- YRhAuIn (space group Pmmm, No. 47): r2SCAN mean density of states in a window of roughly ±0.2 eV centred on EF 0.452 states/eV per atom, average Fermi velocity 6.413 10⁵ m/s, Drude ħω_p (rms average over x, y and z) 5.620 eV, product of resistivity and electron mean free path, averaged over directions 12.16 10⁻¹⁶ Ω m²
- Ga (space group Cmcm, No. 63), pressurized to 12 GPa: PBEsol mean density of states in a window of roughly ±0.2 eV centred on EF 0.315 states/eV per atom
- Hf2InN (space group P63/mmc, No. 194), +1% (11-20) biaxial strain: PBEsol mean density of states in a window of roughly ±0.2 eV centred on EF 0.358 states/eV per atom, E(ε) − E(0) 3.249 meV/atom, half-trace of the in-plane stress tensor (compression negative) 3.078 GPa
- Al3Rh2 (space group P-3m1, No. 164): PBEsol mean density of states in a window of roughly ±0.2 eV centred on EF 0.569 states/eV per atom